DFT results

Compound, Symmetry, System, Theory, Result
KNb3O7, I-4m2, -, GGA-PBEsol, density 5.35 g/cc; density of states at the Fermi energy 0.15 per eV per atom
NbTaC2, "R-3m, rhombohedral", -, GGA-PBEsol, ωln 26.4 meV; intrinsic London penetration depth 36 nm; clean-limit coherence length 73 nm; relative spread of the superconducting gap Δk across the Fermi surface 28 %; twice the first moment of the Eliashberg function α²F(ω) 1228 meV²
Rh3MgSiB, "P-62m, hexagonal", -, r²SCAN, compression modulus 213 GPa
SrThN2, R-3m, -, HSE06 with spin-orbit coupling, difference between the direct and fundamental band gaps (HSE06+SOC) 0.00 eV; decrease in the HSE06 bandgap on including SOC 0.34 eV
Ag4ICl5, "C2/m, monoclinic", -, r2SCAN+D4, average volume per atom 23 Å^3/atom
Al2YSi2, "P-3m1, trigonal", -, r2SCAN+rVV10, density 3.33 g/cc; formation energy ΔEcp relative to the most competing phases -9 meV per atom; E_coh 4.72 eV per atom; density of states at the Fermi energy 0.31 per eV per atom
ZnRuLu2, "Fm-3m, cubic", -, r2SCAN+rVV10, average volume per atom 19 Å^3/atom
bismuth(III) chloride, "P63/m, hexagonal", -, r²SCAN, magnetic moment per atom 0.0 μB per atom
ZrGeTe3Se, "Cmc21, orthorhombic", -, r2SCAN+rVV10, highest hole effective mass in any crystal direction 0.98 m_0; energy separation between the highest and second-highest valence bands at the VBM k-point 0.41 eV; minimum interband spacing to the next-higher band over near-edge electron states 0.00 eV; smallest separation ΔE_min to the next band for near-edge hole states 0.25 eV; splitting between the spin-up and spin-down conduction band minima 0.00 eV; abs(Ev↑ − Ev↓) 0.00 eV
MoO3·H2O, "P21, monoclinic", -, r²SCAN, magnetic moment per atom 0.0 μB per atom
InPtMg, "F-43m, cubic", -, r²SCAN, average volume per atom 21 Å^3/atom
orthorhombic perovskite RhTmO3, -, -, "r2SCAN, harmonic", "frequency of the lowest-lying optic mode at the Brillouin-zone centre (r²SCAN, imaginary taken as negative) 35 cm-1; highest q = 0 phonon frequency from the analytic part of the r2SCAN dynamical matrix 622 cm-1; ω_min at cell-doubling q-points (r2SCAN, negative if imaginary) 44 cm-1; r2SCAN most negative phonon frequency (0 if no imaginary modes) 0 cm-1; highest lattice vibrational frequency from the r2SCAN meta-GGA 674 cm-1; mean vibrational frequency from the r²SCAN functional 351 cm-1"
Pt2ZrLi, "P4/mmm, tetragonal", -, r²SCAN, formation energy from the elements -1.0 eV per atom
Sc2NS, "P63/mmc, hexagonal", -, GGA-PBEsol, room-temperature resistivity 21 uOhm cm
WK4GeP4, "I222, orthorhombic", -, r2SCAN+rVV10, density 3.06 g/cc; E_coh 3.49 eV per atom
ZrC2N4, "Pbcn, orthorhombic", -, r²SCAN, ε∞ 4.65
Zn7Li4Ge3P10, "C2, monoclinic", -, r2SCAN+rVV10, average volume per atom 18 Å^3/atom
mercurous perrhenate, "P-1, triclinic", -, HSE, calculated Eg 3.5 eV
RbBaSb, P63/mmc, -, r2SCAN+rVV10, formation energy from the elements -1.0 eV per atom
Sn2RhY, "Cmcm, orthorhombic", -, GGA-PBEsol, ωln 10.7 meV; intrinsic London penetration depth 66 nm; clean-limit coherence length 731 nm; relative spread of the superconducting gap Δk across the Fermi surface 125 %; twice the first moment of the Eliashberg function α²F(ω) 82 meV²
Lu2RhSn6, Cmmm, -, r²SCAN, "maximum phonon frequency ω_max at the Gamma point (no NAC) 180 cm-1; lowest optic-mode frequency ω_opt,min 48 cm-1; frequency ω for in-phase motion of lutetium and its periodic copies 90 cm-1"
Tl2HgZnS4, P3m1, -, r2SCAN+rVV10, average volume per atom 24 Å^3/atom
SnZnPt, "F-43m, cubic", "wavelength: 633, thickness: 10", "r2SCAN, for the best-conducting or the mean polarisation", Epl of the lowest plasmon mode (best-conducting or average polarization) 14.75 eV
Be2OsC6N6, "P1, triclinic", -, r2SCAN+rVV10, magnetic moment per atom 0.0 μB per atom